Os2P2NF [Pc]
functional: DFT (LDA)
mean distance d_avg of the 4 nearest atoms from the F site: 2.247 Å